Simulation summary

r2SCAN+U gives Eu₂MgIn intermetallic [Fm3̄m] an energy of the trivalent state above the divalent one of 0.86 eV per ion and a shrinkage in volume from the divalent to the trivalent state of 14.0 %.

r2SCAN+U gives NaEuS2 [R-3m] an energy of the trivalent state above the divalent one of -1.24 eV per ion and a shrinkage in volume from the divalent to the trivalent state of 4.9 %.